Calculated properties

Mg8Ga2SnPb (I4/mmm) by r2SCAN+D3(BJ) -> average volume per atom 23.7 A^3/atom
Fe4Zn3 (I4/mmm) by GGA-PBEsol -> average volume per atom 11.9 A^3/atom
K2AgAuS2 (C2/m), (010) surface, 12.6 Å film by HISS -> calculated VBM–CBM gap 3.42 eV
KGaSe2 (C2/c), As substituting for Se, 1 in 16 by DD-PBE0 -> calculated energy of the lowest unoccupied state relative to the highest occupied state 2.125 eV, total spin moment per cell 1 μB, max. atomic spin moment m_s 0.369 μB
InAl2NAs2 (P3m1), (11-20) surface, 9.6 Å film by DFT-LDA -> electron affinity (EA) 4.89 eV
MgHf2O5 (Cmcm) by GGA-PBEsol -> average volume per atom 13.2 A^3/atom
B2PN (#38) by SCAN (remark: doubtful: it includes the strain energy of another functional's geometry) -> enthalpy of mixing ΔH_mix from the Fmm2 end members BN and BP 421.0 meV atom⁻¹
HfCo6Zn5, (010) film, about 12 Å thick ({110} on the underlying cubic axes), with Hg for the outermost Zn by N12 -> total magnetic moment per atom 0.28 μ_B/atom
Sr6Co2C6P5N (#6) by GGA-PBEsol -> formation energy from the elements -0.26 eV atom⁻¹
B4P2AsSb(11-20) slab (#160), 5.1 Å film by r²SCAN -> mean nearest-neighbour distance 1.990 Å, distance between the top and bottom atomic planes of the slab 4.272 Å, minimum atomic pair distance r_min 1.885 Å
BaAu2GaSi (#67) by r²SCAN -> lattice parameter a 6.464 Å, unit-cell edge length b 6.470 Å, unit cell dimension c 10.49 Å
ScRu2Ga2(1 0 0) slab (#127), 14.1 Å film by HSE -> calculated VBM–CBM gap 0.00 eV
Ba2CuO3 (#71), Y substituting for Ba (Y_Ba), 1 in 10 by r2SCAN+SOC (remark: doubtful: it includes the strain energy of another functional's geometry) -> substitution energy -2.00 eV
SrSeO3 (P21/m), (001) surface, 12.5 Å film by r²SCAN -> calculated smallest valence-to-conduction band gap at the same k-point 4.174 eV
Ti3Al (P63/mmc), Y substituting for Ti, 1 in 18 by BEEF-vdW -> calculated energy of the lowest unoccupied state relative to the highest occupied state 0.000 eV
La4YSn3(1 0 0) slab (#140), 12.4 Å film by r2SCAN+SOC -> workfunction 3.14 eV
hexagonal InGaO3 (P63/mmc) by HISS -> calculated largest energy gap near the Fermi level 4.356 eV, calculated energy of the lowest unoccupied state relative to the highest occupied state 4.356 eV [experiment: InGaO3 (β-Ga2O3 type, C2/m): band gap 3.3 eV (approximate)]
Sn3S4Se2 (#146), atomically thin sheet, 3 layers by DFT-LDA (remark: doubtful) -> ionization potential (IP) 6.21 eV
NiTeS (#156), atomically thin sheet, 4 layers by r²SCAN -> calculated VBM–CBM gap 0.00 eV
Sn2Ge2RuP4 (#1) by PET-OMat-S (machine-learned potential) -> formation energy from the elements -0.14 eV atom⁻¹
CuAg3Ga2Al2Te8 (C2) by r²SCAN -> average volume per atom 29.8 A^3/atom
ordered In0.5Al0.5P0.5As0.5 (#160) by r²SCAN -> lattice parameter a 4.091 Å, unit cell dimension c 40.18 Å
ZrNb4Mn5(1 1 0) slab (#123), 6.5 Å film by DFT-LDA -> calculated VBM–CBM gap 0.00 eV
wurtzite-stannite Cu2HgGeS4 (Pmn21), Bi substituting for Ge, 1 in 4 by HSE -> calculated largest energy gap near the Fermi level 1.043 eV, calculated energy of the lowest unoccupied state relative to the highest occupied state 0.000 eV [experiment: undoped Cu2HgGeS4 (high-temperature orthorhombic, Pmn21): band gap 1.6 eV]
WRh2(0 0 1) slab (#141), 22.9 Å film by r²SCAN -> DOS within ~0.2 eV of E_F 0.719 states/eV per atom
Ni4In6BiSb (#38) by r2SCAN+rVV10 -> formation energy from the elements -0.11 eV atom⁻¹
Y4MnRe5Ni2Si8 (I-42m) by GGA-PBEsol -> average volume per atom 16.1 A^3/atom
BaMgAsH(1 0 0) slab (#129), 11.0 Å film by GGA-PBEsol -> electron affinity (EA) 2.44 eV
SrPd4Si (Pmma), neutral Si vacancy, 24-atom cell, from the pure elements by PET-OMat-S (machine-learned potential) -> energy of formation 2.22 eV
Ru (R-3m), neutral Ru vacancy (site 2 of 2), 36-atom cell by r²SCAN -> DOS within ~0.4 eV of E_F 0.897 states/eV per atom
CaNiSiGe2 (I4mm) by MACE-MPA-0 (machine-learned potential) -> formation energy from the elements -0.45 eV atom⁻¹
hexagonal UPt3 by r²SCAN -> DOS within ~0.2 eV of E_F 1.064 states/eV per atom, spin polarization near the Fermi level 76.53 %, max. atomic spin moment m_s 1.726 μB [experiment: ordered moment 0.02 μB (single crystal, for U, approximate, neutron diffraction)]